crystal, symmetry, method, bulk modulus B0 [GPa]
chalcopyrite zinc germanium nitride, -, DFT (r2SCAN), 187
intermetallic V2CrGa, "Ama2, orthorhombic", DFT (r2SCAN), 116